Calculated properties

HSE06 gives a Li-for-Pb substitution in tetragonal PbTiO3 (chemical potentials referenced to the elemental phases) (remark: not checked against measurements) a formation energy (E_F = E_g/2) of -1.57 eV, a stable charge state q at midgap E_F of -1 e and a formation energy at the VBM for charge state -1 of -0.01 eV.
r2SCAN with HSE06 band edges predicts that a Cu-for-In substitution in InAl3P4 (P-43m) (chemically ordered alloy, elemental reservoirs (Δμ_i = 0 for all species)) (remark: not checked against measurements) has a formation energy (E_F = E_g/2) of 1.94 eV and a stable charge state q at midgap E_F of -1 e.
r2SCAN with HSE06 band edges gives an Ir-for-Ti substitution in tetragonal BaTiO3 (P4mm) (chemical potentials referenced to the elemental phases) (remark: the perfect host is probably unstable at 0 K; not checked against measurements) a formation energy (E_F = E_g/2) of 7.79 eV and a stable charge state q at midgap E_F of 1 e.
rev-vdW-DF2 with HSE06 band edges gives a Pb-for-Li substitution in ferroelectric LiNbO3 (chemical potentials referenced to the elemental phases) (remark: not checked against measurements) a formation energy (E_F = E_g/2) of 3.14 eV and a stable charge state q at midgap E_F of 1 e.
rev-vdW-DF2 with HSE06 band edges gives an Ag-for-Mo substitution in 3R-MoS2 (chemical potentials referenced to the elemental phases) (remark: not checked against measurements) a formation energy (E_F = E_g/2) of 6.74 eV and a stable charge state q at midgap E_F of -1 e.
HSE06 gives Pt at an interstitial site in B3 AlP (chemical potentials referenced to the elemental phases) (remark: a lower state may be missing; a hybrid suits this metal reservoir poorly; not checked against measurements) a formation energy (E_F = E_g/2) of 1.08 eV, a stable charge state q at midgap E_F of 0.00 e, a formation energy at the VBM for charge state +2 of 0.47 eV, a formation energy at the VBM for charge state +1 of 0.58 eV and a formation energy at the VBM for charge state 0 of 1.08 eV.
r2SCAN with HSE06 band edges predicts that Te on S's site in zinc-blende ZnS (F-43m) (with the pure elements as reservoirs) (remark: not checked against measurements) has a formation energy (E_F = E_g/2) of 1.37 eV and a stable charge state q at midgap E_F of 0.00 e.
rev-vdW-DF2 with HSE06 band edges gives a Ga-for-Mg substitution in MgZnSe2 (P-4m2) (chemically ordered alloy, elemental reservoirs (Δμ_i = 0 for all species)) (remark: not checked against measurements) a formation energy (E_F = E_g/2) of 1.28 eV and a stable charge state q at midgap E_F of 1 e.
r2SCAN+rVV10 with HSE06 band edges predicts that S on Te's site in BiSbTe3 (P2/m) (an ordered alloy, on the 2n site with 1 Sb + 2 Bi neighbours at a mean 3.04 Å, with the pure elements as reservoirs) (remark: an unsure finite-size correction; not checked against measurements) has a formation energy (E_F = E_g/2) of 0.00 eV and a stable charge state q at midgap E_F of 0.00 e.
r2SCAN+rVV10 with HSE06 band edges gives a Te-for-As substitution in Al2SbAs (P-4m2) (chemically ordered alloy, elemental reservoirs (Δμ_i = 0 for all species)) (remark: not checked against measurements) a formation energy (E_F = E_g/2) of 0.24 eV and a stable charge state q at midgap E_F of 1 e.
HSE06 gives Li at an interstitial site in cubic SrTiO3 (chemical potentials referenced to the elemental phases) (remark: a lower state may be missing; not checked against measurements) a formation energy (E_F = E_g/2) of -0.76 eV, a stable charge state q at midgap E_F of 1 e and a formation energy at the VBM for charge state +1 of -2.42 eV.
r2SCAN with HSE06 band edges predicts that a Bi-for-Y substitution in trigonal YOF (chemical potentials referenced to the elemental phases) (remark: not checked against measurements) has a formation energy (E_F = E_g/2) of 6.94 eV and a stable charge state q at midgap E_F of 0.00 e.
rev-vdW-DF2 with HSE06 band edges predicts that a Pd-for-Ga substitution in CuAu-I GaAlAs2 (chemically ordered alloy, elemental reservoirs (Δμ_i = 0 for all species)) (remark: not checked against measurements) has a formation energy (E_F = E_g/2) of 1.99 eV and a stable charge state q at midgap E_F of -1 e.
r2SCAN with HSE06 band edges gives a Na-for-Mg substitution in MgZnO2 (Pmc2_1) (chemically ordered alloy, elemental reservoirs (Δμ_i = 0 for all species)) (remark: not checked against measurements) a formation energy (E_F = E_g/2) of 3.96 eV and a stable charge state q at midgap E_F of -1 e.
r2SCAN with HSE06 band edges gives a K-for-In substitution in InAlP2 (P-4m2) (chemical potentials referenced to the elemental phases) (remark: not checked against measurements) a formation energy (E_F = E_g/2) of 3.12 eV and a stable charge state q at midgap E_F of -1 e.
rev-vdW-DF2 with HSE06 band edges gives a Nb-for-Al substitution in luzonite Ga3AlAs4 (P-43m) (chemically ordered alloy, elemental reservoirs (Δμ_i = 0 for all species)) (remark: not checked against measurements) a formation energy (E_F = E_g/2) of 2.51 eV and a stable charge state q at midgap E_F of 0.00 e.
rev-vdW-DF2 with HSE06 band edges gives a Mg-for-In substitution in InAl3As4 (P-43m) (chemically ordered alloy, elemental reservoirs (Δμ_i = 0 for all species)) (remark: not checked against measurements) a formation energy (E_F = E_g/2) of -0.51 eV and a stable charge state q at midgap E_F of -1 e.
r2SCAN with HSE06 band edges predicts that a Li-for-Mg substitution in MgZn7Se8 (F-43m) (chemically ordered alloy, elemental reservoirs (Δμ_i = 0 for all species)) (remark: not checked against measurements) has a formation energy (E_F = E_g/2) of 0.77 eV and a stable charge state q at midgap E_F of -1 e.
rev-vdW-DF2 with HSE06 band edges gives B on Al's site in GaAlSb2 (P-4m2) (an ordered alloy, with the pure elements as reservoirs) (remark: not checked against measurements) a formation energy (E_F = E_g/2) of 1.64 eV and a stable charge state q at midgap E_F of 0.00 e.
rev-vdW-DF2 with HSE06 band edges predicts that Ag on Zr's site in HfZrO4 (Cmmm) (with the pure elements as reservoirs) (remark: not checked against measurements) has a formation energy (E_F = E_g/2) of 10.30 eV and a stable charge state q at midgap E_F of -3 e.
HSE06 predicts that Zr on Zn's site in MgZn3Se4 (P-43m) (an ordered alloy, with the pure elements as reservoirs) (remark: a hybrid suits this metal reservoir poorly; not checked against measurements) has a formation energy (E_F = E_g/2) of -0.05 eV, a stable charge state q at midgap E_F of 2 e, a formation energy at the VBM for charge state +2 of -2.69 eV, a formation energy at the VBM for charge state +1 of -1.29 eV and a formation energy at the VBM for charge state 0 of 1.17 eV.
r2SCAN with HSE06 band edges gives La on Al's site in Ga3AlP4 (P-43m) (an ordered alloy, with the pure elements as reservoirs) (remark: not converged with the cell's size; not checked against measurements) a formation energy (E_F = E_g/2) of 1.04 eV and a stable charge state q at midgap E_F of 0.00 e.